Relaxed structures from a DFT study of S on P's site at the In core of the Lomer edge dislocation in InP (F-43m)

They can include metastable forms and reference structures, such as a clean host or a free molecule. Learned potentials proposed many of the starting structures, and made any amorphous part.

The defect in the dipole's cell (In280P279S, charge +2, net moment 1 μB), relaxed in r2SCAN:
560
Lattice="20.6708 -20.9767 -2.0937 20.6722 20.9767 2.0832 0 0 16.707" pbc="T T T"
In 20.705 -18.759 -0.007
P 22.863 -17.255 -0.006
P 18.73 -17.207 -0.005
In 21.264 -12.772 -0.006
In 25.4 -12.801 -0.006
In 17.209 -12.646 -0.007
In 13.134 -12.456 -0.004
P 23.348 -11.262 -0.006
P 27.554 -11.344 -0.007
P 19.282 -11.199 -0.005
P 11.022 -11.103 -0.002
P 15.228 -11.095 -0.009
In 8.918 -6.94 0.008
In 13.126 -6.94 0.007
In 17.205 -6.834 0.001
In 21.209 -6.741 -0.005
In 25.361 -6.733 -0.006
In 29.583 -6.647 -0.007
In 33.804 -6.647 -0.008
P 11.022 -5.603 -0.022
P 6.927 -5.433 0.006
P 15.117 -5.433 0.004
P 19.13 -5.224 -0.004
P 23.239 -5.222 -0.005
P 27.415 -5.172 -0.007
P 35.972 -5.172 -0.009
P 31.694 -5.057 -0.008
In 9.655 -1.206 -0.046
In 12.391 -1.208 -0.046
In 1.562 -0.762 -0.002
In 5.713 -0.834 -0.006
In 16.331 -0.834 -0.008
In 20.482 -0.761 -0.007
In 24.688 -0.733 -0.007
In 38.699 -0.733 -0.01
In 28.968 -0.647 -0.007
In 34.419 -0.647 -0.009
P 9.1 -2.615 2.027
P 12.944 -2.616 2.027
P 20.236 -20.203 2.083
In 23.126 -15.779 2.082
In 19.004 -15.741 2.082
P 25.287 -14.315 2.081
P 21.112 -14.247 2.082
P 17.117 -14.079 2.081
In 19.304 -9.757 2.085
In 23.369 -9.76 2.082
In 27.551 -9.792 2.081
In 11.022 -9.704 2.086
In 15.231 -9.706 2.087
P 8.917 -8.341 2.089
P 13.126 -8.341 2.088
P 17.274 -8.255 2.086
P 25.452 -8.253 2.082
P 21.317 -8.218 2.083
P 29.622 -8.201 2.081
In 11.022 -4.199 2.066
In 7.037 -4.017 2.096
In 15.008 -4.017 2.095
In 18.905 -3.762 2.084
In 23.018 -3.736 2.083
In 27.263 -3.66 2.081
In 36.125 -3.66 2.08
In 31.694 -3.508 2.08
P 5.256 -2.266 2.088
P 16.788 -2.266 2.085
P 20.879 -2.214 2.084
P 25.045 -2.203 2.083
P 38.342 -2.203 2.079
P 29.364 -2.114 2.082
P 34.024 -2.114 2.08
In 8.529 2.018 2.071
In 13.514 2.017 2.07
In 4.217 2.193 2.082
In 17.827 2.193 2.078
In 22.01 2.218 2.082
In 26.102 2.25 2.082
In 37.286 2.251 2.078
In 29.917 2.757 2.081
In 33.471 2.757 2.08
P 11.022 3.224 2.079
P 6.476 3.605 2.088
P 15.568 3.604 2.086
P 19.852 3.722 2.083
P 23.986 3.769 2.082
P 27.81 4.07 2.082
P 35.578 4.071 2.08
P 31.694 4.471 2.081
In 8.946 8.021 2.085
In 13.099 8.021 2.084
In 17.316 8.175 2.085
In 21.452 8.205 2.083
In 25.506 8.33 2.078
In 29.581 8.52 2.081
P 11.022 9.614 2.085
P 15.162 9.633 2.085
P 19.367 9.714 2.084
P 23.434 9.778 2.082
P 27.488 9.881 2.076
In 25.512 14.143 2.087
In 17.356 14.243 2.085
In 21.507 14.236 2.084
P 19.477 15.755 2.084
P 23.586 15.753 2.084
In 20.704 -18.757 4.172
P 22.863 -17.254 4.17
P 18.729 -17.204 4.171
In 21.267 -12.773 4.171
In 25.401 -12.802 4.169
In 17.215 -12.653 4.172
In 13.134 -12.455 4.173
P 23.35 -11.263 4.17
P 27.555 -11.344 4.169
P 19.285 -11.202 4.172
P 11.022 -11.102 4.174
P 15.235 -11.106 4.173
In 8.939 -6.938 4.174
In 13.105 -6.938 4.173
In 17.201 -6.834 4.173
In 21.208 -6.741 4.171
In 25.36 -6.733 4.17
In 29.583 -6.647 4.169
In 33.804 -6.647 4.168
P 11.022 -5.566 4.174
P 6.935 -5.438 4.175
P 15.109 -5.438 4.173
P 19.127 -5.224 4.172
P 23.237 -5.222 4.171
P 27.415 -5.172 4.17
P 35.972 -5.172 4.168
P 31.694 -5.057 4.169
In 9.529 -1.371 4.174
In 12.515 -1.372 4.174
In 1.571 -0.761 4.176
In 5.725 -0.832 4.175
In 16.32 -0.832 4.173
In 20.473 -0.761 4.172
In 24.684 -0.732 4.171
In 38.703 -0.732 4.167
In 28.967 -0.647 4.17
In 34.42 -0.646 4.168
P 7.995 0.611 4.175
P 14.049 0.611 4.173
P 3.764 0.751 4.176
P 18.28 0.751 4.172
P 22.479 0.774 4.171
P 26.697 0.831 4.171
P 36.69 0.831 4.167
P 30.577 1.377 4.17
P 32.811 1.378 4.169
In 11.022 4.823 4.174
In 6.663 5.107 4.175
In 15.381 5.106 4.173
In 19.589 5.197 4.171
In 23.712 5.235 4.169
In 27.695 5.504 4.169
In 35.693 5.505 4.167
In 31.694 5.823 4.168
P 8.922 6.451 4.174
P 13.122 6.451 4.173
P 17.429 6.662 4.172
P 21.604 6.729 4.171
P 25.598 6.898 4.167
P 29.588 7.134 4.169
P 33.799 7.134 4.168
In 11.023 11.177 4.174
In 15.165 11.184 4.173
In 19.347 11.216 4.172
In 23.412 11.22 4.171
In 27.485 11.27 4.172
P 17.264 12.723 4.173
P 25.442 12.722 4.172
P 13.094 12.775 4.174
P 21.399 12.758 4.172
In 19.698 17.24 4.172
In 23.812 17.215 4.172
P 21.837 18.763 4.172
P 20.228 -20.203 6.26
In 23.125 -15.779 6.26
In 19.003 -15.741 6.261
P 25.284 -14.313 6.257
P 21.111 -14.247 6.26
P 17.117 -14.078 6.264
In 19.304 -9.757 6.259
In 23.369 -9.76 6.258
In 27.55 -9.792 6.258
In 11.022 -9.704 6.261
In 15.231 -9.706 6.259
P 8.917 -8.341 6.26
P 13.126 -8.341 6.259
P 17.274 -8.255 6.259
P 25.452 -8.253 6.258
P 21.317 -8.219 6.259
P 29.621 -8.202 6.257
In 11.021 -4.199 6.282
In 7.036 -4.017 6.253
In 15.007 -4.017 6.251
In 18.904 -3.762 6.259
In 23.018 -3.737 6.259
In 27.262 -3.66 6.258
In 36.125 -3.66 6.256
In 31.694 -3.508 6.257
P 9.1 -2.615 6.321
P 12.943 -2.616 6.321
P 5.256 -2.266 6.262
P 16.787 -2.266 6.26
P 20.879 -2.214 6.259
P 25.045 -2.203 6.259
P 38.342 -2.203 6.255
P 29.363 -2.114 6.258
P 34.024 -2.114 6.256
In 8.529 2.017 6.278
In 13.514 2.017 6.277
In 4.217 2.193 6.269
In 17.828 2.193 6.265
In 22.012 2.22 6.26
In 26.102 2.252 6.259
In 37.285 2.253 6.255
In 29.918 2.758 6.258
In 33.47 2.759 6.257
P 11.022 3.224 6.269
P 6.476 3.605 6.262
P 15.568 3.604 6.26
P 19.852 3.722 6.26
P 23.987 3.772 6.259
P 27.81 4.072 6.257
P 35.578 4.073 6.256
P 31.694 4.473 6.257
In 8.946 8.02 6.263
In 13.099 8.02 6.262
In 17.315 8.174 6.26
In 21.449 8.203 6.259
In 25.5 8.323 6.258
In 29.582 8.522 6.257
P 11.022 9.614 6.262
P 15.161 9.633 6.261
P 19.366 9.713 6.26
P 23.431 9.775 6.258
P 27.48 9.87 6.258
In 25.515 14.143 6.258
In 17.356 14.243 6.261
In 21.508 14.236 6.26
P 19.479 15.755 6.26
P 23.589 15.753 6.259
In 20.702 -18.759 8.349
P 22.859 -17.254 8.348
P 18.727 -17.207 8.349
In 21.263 -12.772 8.348
In 25.399 -12.801 8.346
P 23.348 -11.262 8.347
P 27.553 -11.343 8.346
P 19.281 -11.199 8.349
P 11.022 -11.103 8.35
In 8.918 -6.941 8.341
In 13.125 -6.94 8.34
In 17.204 -6.834 8.344
In 21.209 -6.741 8.347
In 25.36 -6.734 8.346
In 29.583 -6.647 8.346
In 33.804 -6.648 8.345
P 6.926 -5.433 8.343
P 15.117 -5.433 8.342
P 19.13 -5.224 8.347
P 23.239 -5.222 8.347
P 27.415 -5.172 8.346
P 35.972 -5.172 8.344
P 31.694 -5.057 8.345
In 20.483 -0.761 8.349
In 24.688 -0.733 8.347
In 38.699 -0.732 8.344
In 28.968 -0.647 8.346
In 34.419 -0.647 8.344
P 18.294 0.746 8.35
P 22.487 0.774 8.348
P 26.701 0.831 8.347
P 36.687 0.832 8.343
P 30.577 1.377 8.345
P 32.81 1.378 8.345
In 15.385 5.109 8.348
In 19.591 5.197 8.349
In 23.712 5.235 8.349
In 27.695 5.504 8.346
In 35.693 5.504 8.345
In 31.694 5.823 8.346
P 17.431 6.664 8.348
P 21.605 6.729 8.348
P 25.599 6.898 8.35
P 29.589 7.134 8.346
P 33.799 7.134 8.345
In 15.166 11.184 8.349
In 19.347 11.216 8.348
In 23.412 11.22 8.346
In 27.485 11.27 8.344
P 17.264 12.723 8.349
P 25.442 12.722 8.345
P 21.399 12.758 8.347
In 19.698 17.24 8.348
In 23.811 17.215 8.347
P 21.837 18.763 8.347
In 17.209 -12.646 8.352
In 13.134 -12.456 8.35
P 15.228 -11.095 8.354
P 11.021 -5.603 8.37
In 9.654 -1.207 8.394
In 12.39 -1.207 8.394
In 1.561 -0.761 8.354
In 5.713 -0.834 8.356
In 16.33 -0.834 8.353
P 7.935 0.617 8.36
P 14.108 0.617 8.359
P 3.749 0.746 8.354
In 11.022 4.825 8.359
In 6.66 5.109 8.35
P 8.921 6.452 8.352
P 13.124 6.452 8.351
In 11.023 11.177 8.351
P 13.094 12.775 8.35
P 20.227 -20.203 10.436
In 23.123 -15.778 10.436
In 19.003 -15.742 10.437
P 25.281 -14.309 10.435
P 21.109 -14.246 10.437
P 17.116 -14.08 10.438
In 19.299 -9.754 10.437
In 23.367 -9.76 10.435
In 27.549 -9.792 10.435
In 11.022 -9.72 10.442
In 15.225 -9.699 10.444
P 8.934 -8.328 10.44
P 13.109 -8.327 10.438
P 25.45 -8.253 10.435
P 17.268 -8.249 10.436
P 21.313 -8.218 10.436
P 29.621 -8.202 10.434
In 11.021 -4.1 10.364
In 7.033 -4.013 10.424
In 15.011 -4.013 10.423
In 18.911 -3.762 10.436
In 23.022 -3.737 10.436
In 27.264 -3.661 10.435
In 36.123 -3.661 10.433
In 31.694 -3.508 10.434
P 5.244 -2.271 10.441
P 16.799 -2.271 10.438
P 20.886 -2.215 10.437
P 25.048 -2.204 10.435
P 38.338 -2.203 10.432
P 29.365 -2.114 10.434
P 34.023 -2.114 10.433
In 8.508 2.027 10.445
In 13.536 2.027 10.443
In 4.21 2.191 10.443
In 17.834 2.191 10.439
In 22.014 2.218 10.437
In 26.104 2.25 10.435
In 37.284 2.251 10.432
In 29.917 2.757 10.434
In 33.47 2.757 10.433
P 11.022 3.218 10.441
P 6.461 3.616 10.441
P 15.583 3.616 10.439
P 19.856 3.723 10.437
P 23.988 3.769 10.436
P 27.81 4.071 10.434
P 35.577 4.071 10.432
P 31.694 4.471 10.433
In 8.945 8.021 10.44
In 13.1 8.021 10.439
In 17.317 8.175 10.436
In 21.453 8.205 10.437
In 25.507 8.33 10.438
In 29.581 8.52 10.434
P 11.022 9.614 10.439
P 15.162 9.633 10.438
P 19.368 9.714 10.437
P 23.435 9.778 10.436
P 27.488 9.881 10.439
In 25.511 14.142 10.43
In 17.356 14.243 10.437
In 21.506 14.235 10.435
P 19.477 15.755 10.436
P 23.585 15.753 10.434
P 9.062 -2.598 10.466
P 12.981 -2.598 10.467
In 20.701 -18.759 12.524
P 22.859 -17.254 12.524
P 18.727 -17.206 12.525
In 21.264 -12.771 12.525
In 25.399 -12.801 12.525
In 17.214 -12.651 12.526
In 13.137 -12.464 12.527
P 23.348 -11.261 12.525
P 27.553 -11.343 12.523
P 19.281 -11.198 12.526
P 11.022 -11.114 12.528
P 15.231 -11.103 12.527
In 8.876 -6.958 12.528
In 13.168 -6.958 12.527
In 17.196 -6.834 12.526
In 21.204 -6.741 12.525
In 25.359 -6.734 12.524
In 29.583 -6.648 12.523
In 33.804 -6.648 12.522
S 11.022 -5.557 12.527
P 6.931 -5.412 12.528
P 15.113 -5.413 12.526
P 19.123 -5.225 12.525
P 23.236 -5.223 12.524
P 27.414 -5.173 12.523
P 35.973 -5.173 12.521
P 31.694 -5.058 12.522
In 9.654 -1.204 12.528
In 12.389 -1.203 12.528
In 1.561 -0.761 12.53
In 5.715 -0.835 12.529
In 16.329 -0.835 12.526
In 20.483 -0.761 12.525
In 24.689 -0.733 12.524
In 38.698 -0.733 12.52
In 28.969 -0.647 12.523
In 34.419 -0.647 12.521
P 7.933 0.622 12.528
P 14.111 0.622 12.527
P 3.749 0.744 12.53
P 18.295 0.744 12.525
P 22.487 0.773 12.524
P 26.702 0.83 12.524
P 36.686 0.831 12.52
P 30.577 1.377 12.522
P 32.81 1.377 12.522
In 11.022 4.822 12.527
In 6.656 5.114 12.529
In 15.388 5.114 12.526
In 19.592 5.198 12.525
In 23.712 5.234 12.524
In 27.694 5.501 12.522
In 35.693 5.502 12.521
In 31.694 5.82 12.522
P 8.921 6.452 12.528
P 13.124 6.451 12.527
P 17.435 6.667 12.526
P 21.607 6.731 12.525
P 25.599 6.896 12.524
P 29.588 7.131 12.521
P 33.799 7.131 12.52
In 11.023 11.177 12.527
In 15.167 11.184 12.526
In 19.35 11.216 12.525
In 23.417 11.223 12.524
In 27.49 11.277 12.529
P 17.266 12.723 12.526
P 25.447 12.728 12.522
P 13.095 12.775 12.527
P 21.402 12.759 12.524
In 19.694 17.239 12.525
In 23.804 17.214 12.523
P 21.83 18.761 12.525
P 20.228 -20.203 14.613
In 23.125 -15.779 14.612
In 19.004 -15.743 14.614
P 25.284 -14.312 14.614
P 21.11 -14.247 14.613
P 17.117 -14.081 14.614
In 19.299 -9.754 14.614
In 23.366 -9.759 14.613
In 27.55 -9.792 14.612
In 11.022 -9.719 14.612
In 15.225 -9.699 14.609
P 8.934 -8.327 14.616
P 13.109 -8.327 14.615
P 25.451 -8.253 14.612
P 17.268 -8.249 14.616
P 21.313 -8.217 14.614
P 29.621 -8.202 14.611
In 7.033 -4.013 14.632
In 15.011 -4.013 14.63
In 18.911 -3.762 14.615
In 23.022 -3.737 14.613
In 27.264 -3.661 14.611
In 36.123 -3.661 14.609
In 31.694 -3.508 14.61
P 9.062 -2.598 14.589
P 12.982 -2.599 14.588
P 5.244 -2.271 14.617
P 16.799 -2.271 14.614
P 20.886 -2.216 14.613
P 25.048 -2.204 14.612
P 38.339 -2.204 14.608
P 29.365 -2.114 14.611
P 34.023 -2.114 14.61
In 8.508 2.027 14.612
In 13.536 2.027 14.61
In 4.21 2.191 14.616
In 17.834 2.191 14.612
In 22.014 2.218 14.612
In 26.103 2.25 14.612
In 37.284 2.251 14.609
In 29.917 2.757 14.611
In 33.47 2.756 14.61
P 11.022 3.218 14.614
P 6.461 3.616 14.616
P 15.583 3.616 14.614
P 19.857 3.723 14.613
P 23.988 3.77 14.613
P 27.811 4.071 14.611
P 35.576 4.071 14.61
P 31.694 4.471 14.611
In 8.945 8.021 14.615
In 13.1 8.021 14.615
In 17.317 8.176 14.616
In 21.452 8.205 14.613
In 25.502 8.325 14.612
In 29.578 8.513 14.611
P 11.022 9.614 14.616
P 15.162 9.634 14.615
P 19.368 9.715 14.615
P 23.435 9.779 14.613
P 27.484 9.873 14.612
In 25.52 14.142 14.612
In 17.358 14.242 14.615
In 21.511 14.236 14.613
P 19.48 15.754 14.614
P 23.593 15.752 14.612
In 11.021 -4.1 14.69
P 7.935 0.617 16.696
P 14.108 0.617 16.695
P 3.749 0.745 16.705
P 18.294 0.746 16.701
P 22.486 0.773 16.701
P 26.701 0.83 16.701
P 36.687 0.831 16.697
P 30.577 1.377 16.7
P 32.81 1.377 16.699
In 11.022 4.825 16.696
In 6.66 5.109 16.707
In 15.385 5.109 16.705
In 19.591 5.197 16.702
In 23.711 5.234 16.701
In 27.694 5.501 16.7
In 35.693 5.501 16.699
In 31.694 5.82 16.699
P 8.921 6.452 16.704
P 13.124 6.452 16.703
P 17.431 6.664 16.704
P 21.605 6.73 16.701
P 25.599 6.896 16.7
P 29.588 7.13 16.701
P 33.799 7.131 16.7
In 11.023 11.177 16.704
In 15.167 11.184 16.704
In 19.35 11.217 16.703
In 23.417 11.223 16.701
In 27.491 11.277 16.694
P 17.265 12.724 16.703
P 25.448 12.728 16.702
P 13.095 12.775 16.704
P 21.402 12.759 16.702
In 19.694 17.239 16.702
In 23.805 17.214 16.702
P 21.83 18.761 16.701
